DFT results

r2SCAN predicts that IrNiScSi3 (space group I4/mmm) has an E_f of -0.8 eV atom⁻¹. r2SCAN gives DyLi3S3 (space group R-3) an E_f of -1.8 eV atom⁻¹. r2SCAN+U+rVV10 gives Mo2K3Cl12 (space group P2) an E_f of -1.5 eV atom⁻¹. r2SCAN gives Na5Ru2P2 (space group I4/mmm) an E_f of -0.4 eV atom⁻¹.